Compound; Case; Functional; Remark; Result
O/Ni(111) adlayer system with atomic O; surface cell area 0.85 nm²; rev-vdW-DF2; -; "work function of the adsorbate-covered surface at 1.2 per nm² 5.50 eV; Δq_Bader per adsorbate (mean, negative for electron gain) at 1.2 nm⁻² -0.85 e; work function of the adsorbate-covered surface at 4.7 per nm² 5.99 eV; Δq_Bader per adsorbate (mean, negative for electron gain) at 4.7 nm⁻² -0.84 e; work function of the adsorbate-covered surface at 7.1 per nm² 6.35 eV; Δq_Bader per adsorbate (mean, negative for electron gain) at 7.1 nm⁻² -0.81 e"
wurtzite AlN with Mg on 8.33% of the cation sites and Si on 8.33% of the cation sites; (0001) film at -2% biaxial strain, one quasi-random Al40Mg4Si4N48 cell; r²SCAN+rVV10; -; "effective CN of N 3.8; mean bond distance of N to its bonded neighbours 1.862 Å"
gaseous AlH2(AsH3); name: (arsine)dihydridoaluminium; binary-encounter-Bethe (BEB) theory on Hartree-Fock orbitals with an ωB97M-V threshold; not checked against measurements; "total electron-impact ionization cross section at 8 eV 0.510 Å²; total electron-impact ionization cross section at 10 eV 1.15 Å²; total electron-impact ionization cross section at 12 eV 1.87 Å²; total electron-impact ionization cross section at 15 eV 3.26 Å²; total electron-impact ionization cross section at 20 eV 5.81 Å²; total electron-impact ionization cross section at 30 eV 8.56 Å²"
bare Ru(0001) versus methylated amorphous SiO2 (a model of SiOCH), with 2.8 Si-CH3 and 1.4 OH per nm²; "initial uptake of RuO4 after the inhibitor hexafluoroacetylacetone (enol) (100 Pa; a full layer wherever it stays), 10 Pa precursor partial pressure"; transition-state theory on r²SCAN+rVV10 (no better than guessing on published processes); "this method missed its lab check on sticking probabilities; first steps on ideal surfaces, not a film's selectivity; one patch of a glass that a learned potential made; the slab may have a lower form; this approach missed its lab check on selectivity; uptake on Ru(0001) is rough; uptake on SiOCH may be too low"; "log10 of the uptake selectivity for Ru(0001) over SiOCH (ratio of rates) at 150 °C 5.8; log10 of the uptake selectivity for Ru(0001) over SiOCH (ratio of rates) at 250 °C 4.8; log10 of the uptake selectivity for Ru(0001) over SiOCH (ratio of rates) at 350 °C 4.1"